Within DFT-r2SCAN, Pd8AuIn2 (space group C2/m, #12) is found to have an electronic density of states at the Fermi level N(E_F) of 0.40 per eV per atom.

PdRhTeO6 (space group P-31c, #163) was studied in DFT-r2SCAN, where its electronic density of states at the Fermi level N(E_F) equals 0.14 per eV per atom.

Within DFT-r2SCAN, Cu5GaP (space group P4/mmm, #123) is found to have an electronic density of states at the Fermi level N(E_F) of 0.29 per eV per atom.

Within r²SCAN+rVV10, SrPtSb (space group P-6m2) is found to have an electronic density of states at the Fermi level N(E_F) of 0.45 per eV per atom.